Simulation summary

Within r2SCAN+U, the nickel scandium oxide NiSc2O5 (No. 2) is found to have an average volume per atom of 11.2 Å3/atom.
Within r²SCAN, the calcium palladium zirconium oxide Ca2PdZrO6 (No. 11) is found to have an average volume per atom of 11.7 Å3/atom.
Within r2SCAN+rVV10, YBiIrO5 (Pmm2) is found to have an average volume per atom of 13.1 Å3/atom.
Within r²SCAN, Hf2W2MoTc2Zn (P4/mmm) is found to have an average volume per atom of 16.4 Å3/atom.
Within r2SCAN+rVV10, BiMoO4 (Cmcm) is found to have an average volume per atom of 13.4 Å3/atom.
the yttrium nitride Y5N4 (No. 166) was studied in r²SCAN, where its average volume per atom equals 16.7 Å3/atom.
the barium strontium germanide Ba2SrGe2 (No. 146) was studied in r²SCAN, where its average volume per atom equals 38.2 Å3/atom.
Within r²SCAN, the Ti-Ga-Sn compound TiGa2Sn2 (No. 69) is found to have an average volume per atom of 23.1 Å3/atom.
Within r2SCAN+rVV10, the copper tungsten selenide Cu4WSe5 (No. 2) is found to have an average volume per atom of 21.5 Å3/atom.
the mercury zinc fluoride Hg2ZnF6 (No. 64) was studied in r²SCAN, where its average volume per atom equals 12.3 Å3/atom.
Within r2SCAN+rVV10, the copper indium oxide Cu5InO4 (No. 14) is found to have an average volume per atom of 13.0 Å3/atom.
MnAlZrO5 (P4mm) was studied in r2SCAN+U, where its average volume per atom equals 12.8 Å3/atom.